{"formula": "rhombohedral perovskite BiAlO3", "xc": "r2SCAN meta-GGA", "calculated band gap [eV]": 3.5}
{"formula": "SrMo0.5Ge0.5O3", "sg": "P4/mmm, no. 123", "case": "random solid solution", "xc": "HSE06 hybrid DFT", "calculated band gap [eV]": 1.3}
{"formula": "CuIn0.633Sc0.367O2", "sg": "R-3m, no. 166", "case": "random solid solution", "xc": "HSE06 hybrid DFT", "calculated band gap [eV]": 2.4}
{"formula": "CdGe0.875Si0.125P2", "sg": "I-42d, no. 122", "case": "random solid solution", "xc": "HSE06 hybrid DFT", "calculated band gap [eV]": 1.8}
{"formula": "Zr5Te4", "sg": "I4/m", "xc": "r2SCAN meta-GGA", "calculated band gap [eV]": 0.0}
{"formula": "HfZr5C6", "sg": "C2/m, no. 12", "xc": "r2SCAN meta-GGA", "calculated band gap [eV]": 0.0}
{"formula": "Sc3.875Al0.125C3", "sg": "I-43d, no. 220", "case": "random solid solution", "xc": "HSE06 hybrid DFT", "calculated band gap [eV]": 1.1}
{"formula": "LaV0.5Rh0.5O3", "sg": "P21/c", "case": "random alloy", "xc": "HSE06 hybrid DFT", "calculated band gap [eV]": 2.1}
{"formula": "HgRh2Se4", "sg": "Fd-3m, no. 227", "xc": "r2SCAN meta-GGA", "calculated band gap [eV]": 0.4}
{"formula": "Zn0.5Mn0.5V2O4", "sg": "I41/a, no. 88", "case": "random solid solution", "xc": "HSE06 hybrid DFT", "calculated band gap [eV]": 2.6}
{"formula": "In2V0.375Ti0.625O5", "sg": "Pna21, no. 33", "case": "random solid solution", "xc": "HSE06 hybrid DFT", "calculated band gap [eV]": 2.2}
{"formula": "VNbO5", "sg": "C2/c, no. 15", "case": "random solid solution", "xc": "HSE06 hybrid DFT", "calculated band gap [eV]": 3.1}
{"formula": "TlThTe2Br", "sg": "P21/m", "xc": "r2SCAN+rVV10", "calculated band gap [eV]": 1.7}
{"formula": "Y0.208Sc1.792O3", "sg": "Ia-3, no. 206", "case": "random solid solution", "xc": "HSE06 hybrid DFT", "calculated band gap [eV]": 5.7}
{"formula": "K2NiF4-type Ba2SnO4", "xc": "r2SCAN meta-GGA", "calculated band gap [eV]": 3.5}
{"formula": "AgInTe1.25Se0.75", "sg": "I-42d", "case": "random alloy", "xc": "HSE06 hybrid DFT", "calculated band gap [eV]": 0.9}